DFT results

amorphous phase of In-Ga-Zn-O with 1:1:4 cation stoichiometry, O atom (bonded to 2 In and 2 Zn; 3.51 Å from the defect) at an O vacancy (charge +2; the missing O was bonded to 2 In, 1 Ga and 1 Zn; nearest metals In at 1.9 Å, Zn at 2.0 Å, Ga at 2.4 Å, In at 2.6 Å and Zn at 3.2 Å) by LAK on r2SCAN geometries (remark: such values missed their lab check; a learned potential made the glass) -> electric quadrupole coupling constant C_Q of the O-17 nucleus 2.50 MHz